Ga2AlAs3 (space group Imm2), +0.8% uniaxial strain along [010] by GFN1-xTB (tight binding) => mean atomic volume 23 A^3/atom
monoclinic YScGaN3 (yttrium scandium gallium nitride) (space group Cm, monoclinic) by PET-OMat-S (machine-learned potential) => incompressibility 135 GPa